First-principles data

SiMe3(NEt2) adsorbed on α-cristobalite SiO2(101) with 2.4 OSiMe3 and 2.4 OH per nm² (coverage 0.61 per nm², intact) was studied in rev-vdW-DF2//r2SCAN+rVV10 (remark: not checked against measurements; one of several forms of this termination), where its adsorption energy, negative when adsorption is favourable equals -0.52 eV.
Interstitial Pt in diamond cubic Si [Fd-3m] (charge +1, spin 1/2, about C2h symmetry, nucleus: Si with 4 Si at 2.32 to 2.37 Å, 3.91 Å from the atom with the most spin, mean of 4 alike) was studied in HSE06 (remark: probably depends on the cell's size; the isotropic part lacks core polarization), where its smallest-magnitude principal value of the ²⁹Si hyperfine tensor equals 1.05 MHz, its ²⁹Si hyperfine parameter A2 (principal values ordered by magnitude) equals 1.52 MHz and its largest-magnitude principal value of the ²⁹Si hyperfine tensor equals -7.39 MHz.
Within LAK on r2SCAN geometries, a Zn atom (bonded to 4 O; 3.14 Å from the defect) at an O vacancy holding two H (charge 0; as two H on metals; the missing O was bonded to 2 In and 1 Ga; nearest metals Ga at 1.8 Å, In at 2.1 Å, Zn at 3.0 Å, In at 3.2 Å and Zn at 3.4 Å) in amorphous phase of In-Ga-Zn-O with 5:1:6 cation stoichiometry (remark: such values missed their lab check; a learned potential made the glass; includes a lasting rearrangement of the glass) is found to have a C_Q(⁶⁷Zn) of 19.0 MHz.
Within CCSD(T)//ωB97X-D3(BJ), gaseous CrH (name: chromium monohydride) (remark: not checked against measurements; a ground state's spin is unsure) is found to have an electron affinity (adiabatic) of 0.49 eV and a VDE of the anion of 0.52 eV.
Within RPBE, Y incorporated on the Ta sublattice in θ-TaN [P-6m2, No. 187] (remark: not checked against measurements) is found to have a lowest principal elastic dipole moment (positive sign: defect expands the lattice) of 10.1 eV, an intermediate principal elastic dipole component (sign convention: positive = expansive) of 13.8 eV and a largest principal value of the elastic dipole tensor (positive for lattice expansion) of 13.8 eV.
Within r²SCAN, an O atom (bonded to 3 In and 1 Zn at 2.02 to 2.19 Å) in underdense amorphous InGaZnO4 of density 5.53 g/cm³ (sample 2, generated by quenching, no defect introduced) (remark: such values missed their lab check; a learned potential made the glass) is found to have a ¹⁷O quadrupole coupling constant (C_Q) of -2.25 MHz and a quadrupole asymmetry parameter η of 0.75.
Within one-shot HSE06 on r2SCAN+rVV10 orbitals and geometries, a polar o-phase (Pca21) Hf0.5Zr0.5O2 (010) film with 6 layers of metal ions and vacuum on both sides (c is the polar axis, cation planes alternate between Hf and Zr, in-plane strain +1.5% (biaxial), nothing adsorbed) (remark: this method missed its lab check; it may have no barrier to the lower form; only metastable; the k-mesh can miss a band edge) is found to have a bulk-referenced ionization potential (average of the two surfaces) of 8.58 eV.
Within a collision-limit estimate on PBE0-D3(BJ), the gas-phase reaction MnCp(CO)2(PMe3) → MnCp(CO)2 + PMe3 (remark: not checked against measurements; a ground state's spin is unsure) is found to have an upper bound on log10(k∞/s⁻¹) at 200 °C of -1.2, an upper bound on log10(k∞/s⁻¹) at 300 °C of 2.6 and an upper bound on log10(k∞/s⁻¹) at 400 °C of 5.3.
Mg-Ti co-doped wurtzite GaN with 8.33% Mg and 8.33% Ti on the cation sites ((0001) film, biaxial strain ε = +2%, one quasi-random cation arrangement in a Ga40Mg4Ti4N48 cell) was studied in r2SCAN+rVV10, where its average effective coordination number of N equals 3.9 and its mean N bond length equals 1.969 angstrom.
the decomposition of SiFCH3* into CH3* + SiF* on the Si-terminated (021) facet of TiSi2 in the C49 structure (cell axes a < c < b) was studied in harmonic transition-state theory on optB88-vdW//rev-vdW-DF2 (remark: the same calculation in rev-vdW-DF2 missed its lab check on barriers), where its decadic logarithm of the forward rate coefficient in s⁻¹ at 200 °C equals -0.6, its decadic logarithm of the forward rate coefficient in s⁻¹ at 300 °C equals 1.6, its decadic logarithm of the forward rate coefficient in s⁻¹ at 400 °C equals 3.2 and its log10 of the reverse rate coefficient in s⁻¹ per surface site at 300 °C, for unit coverages of the reacting species equals -0.7.
Within scalar-relativistic r2SCAN, the Kr–Lu pair (neutral atoms, isolated) (lowest unrestricted SCF solution located) is found to have a Nα − Nβ at R = 0.35 Å of 1, a Nα − Nβ at R = 0.4 Å of 1, a Nα − Nβ at R = 0.45 Å of 1, a Nα − Nβ at R = 0.5 Å of 1, a Nα − Nβ at R = 0.6 Å of 1 and a Nα − Nβ at R = 0.7 Å of 1.
the gas-phase dissociation GaH2(NEtMe) → GaH2 + NEtMe was studied in CCSD(T)//ωB97X-D3(BJ) (remark: not checked against measurements), where its 0 K bond dissociation energy equals 3.55 eV.